We ran revPBE on the (10-10) face of TiS (P6_3/mmc) (11.3 Å slab) (remark: doubtful: it includes the strain energy of another functional's geometry) and found that its γ_surf is 0.87 J m⁻².